Computed values

compound  symmetry  case  functional  remark  result
TiNb<sub>2</sub>Ta<sub>3</sub>C<sub>6</sub>  P-1  B-on-C substitution (next to 2 Nb, 3 Ta and 1 Ti), 1 out of 12  SG4  doubtful: it includes the strain energy of another functional's geometry  substitution energy 0.20 eV
CuLuO<sub>3</sub>  Pnma  -  HSE  -  volume 11.0 Å³/atom
ε-FeSi  P2<sub>1</sub>3  Sn-on-Fe substitution, 12.5% Sn substitution  r²SCANh  -  calculated gap between filled and empty levels 0.000 eV; net spin moment of the cell 2 μB; largest spin moment on one atom 0.571 μB
AlFe<sub>3</sub>Y<sub>2</sub>  P6<sub>3</sub>/mmc  (10-10) facet, 13.4 Å thick film  GGA-PBEsol  -  work function 3.00 eV
AuI  C2/m  ultrathin sheet, layer number N = 1  rVV10  -  calculated band gap 1.73 eV
Al<sub>4</sub>CoIr<sub>2</sub>  R-3m  (0001) facet, 13.3 Å thick film  r²SCAN+rVV10  -  density of states within about 0.2 eV of the Fermi level 0.504 states/eV per atom
PbMo<sub>3</sub>  Pm-3n  -  r²SCAN  -  lattice constant a 5.157 Å; density 11.99 g/cm³; mean distance to the nearest neighbour 2.654 Å; mean distance from Pb to its 12 nearest neighbours 2.883 Å
ZrSrGeO<sub>5</sub>  C2/c  Sn-on-Zr substitution, 1 out of 4  evGW@r²SCAN  -  calculated widest gap near the Fermi level 6.530 eV; calculated gap between filled and empty levels 6.530 eV
MgY3Ag4  P4/mmm  -  LDA  -  density of states within about 0.4 eV of the Fermi level 0.760 states/eV per atom
GaCuSr<sub>2</sub>  R3m  Ca-on-Sr substitution (site 1 of 2), 1 out of 14  r²SCAN+D3(BJ)-ATM  -  density of states within about 0.4 eV of the Fermi level 0.740 states/eV per atom
AlGaPSb  P-4m2  S-on-P substitution (next to 4 Al), 1 out of 8  WC  doubtful: it includes the strain energy of another functional's geometry  substitution energy 0.04 eV
ZnMnLa<sub>2</sub>N  P4/mmm  neutral antisite Zn on the La sublattice, 30 atoms per supercell  LDA  -  density of states within about 0.4 eV of the Fermi level 0.706 states/eV per atom; net spin moment of the cell 0.001 μB; largest spin moment on one atom 3.306 μB
Rh2CoAl4  P4/mmm  neutral Co-on-Rh antisite (site 2 of 2), 28-atom cell, from the pure elements  GGA-PBEsol  -  defect formation energy 0.98 eV
Ga<sub>2</sub>In<sub>4</sub>SbP<sub>5</sub>  C2  -  HSE  -  mean electron mass 0.08 m_e
Zn2Cd4S5Se  P1  -  GGA-PBEsol  -  bulk modulus 64 GPa
Si2N2O  Cmc21  Pt substituting for Si, 1 in 16  HISS  -  calculated gap between filled and empty levels 2.715 eV
AlMoNb<sub>2</sub>C<sub>2</sub>  P3m1  neutral Nb vacancy (site 4 of 4), 48-site supercell, all Δμ = 0 relative to the elemental phases  HSE  doubtful: it includes the strain energy of another functional's geometry  defect formation energy 5.75 eV
BaPdSn3  I4mm  (100) surface, 7.3 Å film  GGA-PBEsol  -  surface energy 0.72 J/m2
AlGa<sub>2</sub>InO<sub>6</sub>  R-3  (11-20) facet, 10.3 Å thick film  HSE  -  mean distance to the nearest neighbour 1.883 Å; distance between the film's outermost nuclei 9.905 Å; shortest distance between two atoms 1.766 Å
PbSb2O6-type MnSb<sub>2</sub>O<sub>6</sub>  -  neutral interstitial Mn, 27-site supercell, all Δμ = 0 relative to the elemental phases  r²SCAN+rVV10  doubtful: it includes the strain energy of another functional's geometry  defect formation energy 0.93 eV
Al5NAs4  Cm  (010) surface, 5.8 Å film  r²SCAN  -  surface energy 0.82 J/m2
WCr4Ga  F-43m  Cd substituting for Ga, 1 in 4  HSE  -  density of states within about 0.4 eV of the Fermi level 0.375 states/eV per atom
Zn<sub>3</sub>Au<sub>2</sub>Ni  P4/mmm  (101) facet, 8.6 Å thick film  r²SCAN  -  mean distance to the nearest neighbour 2.502 Å; distance between the film's outermost nuclei 7.796 Å; shortest distance between two atoms 2.375 Å
CuCo<sub>2</sub>Ti<sub>2</sub>  P4/mbm  (100) facet, 10.0 Å thick film  GGA-PBEsol  -  density of states within about 0.2 eV of the Fermi level 0.966 states/eV per atom